First-principles data

Within DFT-PBEsol, the (010) facet of orthorhombic Sn$_{2}$Au$_{2}$Sb (space group Cmc2$_{1}$, No. 36) (18.8 Å slab) is found to have a density of states within about 0.2 eV of the Fermi level of 0.422 states/eV per atom.
Within optB86b-vdW, a film, in (110) orientation, of IrSc$_{2}$Mg (approximately 9 Å thick, indexed in the unit cell of the ordered structure) is found to have a density of states within about 0.2 eV of the Fermi level of 0.782 states/eV per atom.